First-principles data

Compound & Symmetry & Case & Functional & Remark & Result \\
\hline
RhSi & Pnma & Si randomly substituted for Rh, concentration 12% on the rhodium sublattice, 6.0 per 100 sites overall & DFT-PBEsol & a cell changed shape, which a film might not allow & minimum Rh–Rh nearest-neighbor distance 2.75 Å; d$_{min}$(Rh–Si) 2.30 Å; minimum Si–Si nearest-neighbor distance 2.35 Å \\
AlRh & Pm$\bar{3}$m & Al randomly substituted for Rh, concentration 6% on the rhodium sublattice, 2.8 per 100 sites overall & DFT-PBEsol & - & minimum Rh–Rh nearest-neighbor distance 2.94 Å; d$_{min}$(Rh–Al) 2.51 Å; minimum Al–Al nearest-neighbor distance 2.61 Å \\